Computed values

Compound; Space group; Case; Method; Remark; Calculated Eg [eV]; experiment
PdAuAg; C2; -; HSE06; -; 0.00; -
V2O3; C2/m, monoclinic; (100)-oriented surface, film thickness 14.9 Å; HSEsol; -; 0.00; bulk V2O3 (phase not stated): band gap = 0.66 eV (70 K)
Zr2SeTe2S; Cm, monoclinic; -; vdW-DF-cx; -; 0.00; -
BiRuSc2; P4/mmm, tetragonal; (110)-oriented surface, film thickness 6.9 Å; HSE06; -; 0.00; -
GaAu2LaSi; P4/nmm, tetragonal; (100)-oriented surface, film thickness 6.5 Å; r2SCAN+D3(BJ); -; 0.00; -
AgBC4P4; P-43m, cubic; -; PBEsol+D3(BJ); -; 3.04; -
Ag2SrTe2; C2/c, monoclinic; (001)-oriented surface, film thickness 13.5 Å; HSE06; -; 1.66; -
Hf3TiRu2; Amm2; -; r2SCAN; -; 0.00; -
Hf2TaS4Se2; Cm, monoclinic; -; HSE06+D3(BJ); -; 0.00; -
SnVPtS6; Cm; -; MGGAC; -; 0.66; -
Sn2HfS6; C2/m, monoclinic; -; HSE06@PBE; -; 1.58; -
BeMn3Se4; P-43m, cubic; -; HSE06; not the ground state; 2.19; -
WN2; P6422, hexagonal; (11-20)-oriented surface, film thickness 12.6 Å; HSE06; -; 0.00; -
Hg2Cd2STe3; R3m, rhombohedral; -; LDA; -; 0.00; -
GaZnBa; P63/mmc, hexagonal; (11-20)-oriented surface, film thickness 8.7 Å; HSE06; -; 0.00; -
Pb4O2SBr2; C2/m; -; HSE06; -; 2.41; -